Crystal, Space group, System, Method, top of the occupied 4f states (r2SCAN+U) [eV], Bottom of the unoccupied 4f states (r2SCAN+U) [eV]
triclinic GdY3RuI5, "P1, #1", "U: 5, valence: 3", "r2SCAN+U, with Gd³⁺ and U = 5 eV", -8.8, 2.9